DFT results

Cd₃Zn₂S₃Se₂ (Imm2), neutral interstitial Li, 30-atom host supercell, chemical potentials taken from the elemental phases by SG4 (remark: doubtful: it includes the strain energy of another functional's geometry) => defect formation enthalpy ΔH_f -0.04 eV
YCuSi (P4/nmm), neutral Cu vacancy, 24-atom cell, from the pure elements by DFT (LDA) (remark: doubtful: it includes the strain energy of another functional's geometry) => defect formation enthalpy ΔH_f 1.24 eV
NpSi₂ (C2/c), neutral vacant Np site, supercell of 24 atoms, under silicon-rich conditions by DFT-PBEsol => defect formation enthalpy ΔH_f 2.35 eV
CuFe₂S₃ (Pnma), neutral vacant Cu site, 24-atom host supercell, chemical potentials taken from the elemental phases by AM05 (remark: doubtful: it includes the strain energy of another functional's geometry) => defect formation enthalpy ΔH_f 0.70 eV
InGaAsSb (Pmm2), neutral In antisite on the As site (site 3 of 3), 24-atom host supercell, chemical potentials taken from the elemental phases by DFT-r2SCAN (remark: doubtful) => defect formation enthalpy ΔH_f 1.84 eV
RbKSn₂Bi₂ (P3m1), neutral vacant Bi site (site 1 of 2), 24-atom host supercell, chemical potentials taken from the elemental phases by r²SCAN+rVV10 (remark: doubtful) => defect formation enthalpy ΔH_f 1.97 eV
CaCu₆Al₆ (C2/m), neutral vacant Al site (site 3 of 3), 26-atom host supercell, chemical potentials taken from the elemental phases by DFT-r2SCAN => defect formation enthalpy ΔH_f 1.95 eV
Ti₃AlN₂ (P6₃/mmc), neutral vacant Ti site (6-fold site), 48-atom host supercell, chemical potentials taken from the elemental phases by r²SCAN+rVV10 => defect formation enthalpy ΔH_f 3.82 eV